Calculated properties

| Formula | Space group | Method | Remark | ΔE_mix vs. Cm BiSbSTe₂ and Cm BiSbSSe₂ [meV/atom] |
|---|---|---|---|---|
| BiSbSTeSe | Cm, No. 8 | DFT (LDA) | doubtful: it includes the strain energy of another functional's geometry | 11.74 |
| Bi2Sb2S2TeSe3 | Cm | DFT (LDA) | doubtful: it includes the strain energy of another functional's geometry | 19.24 |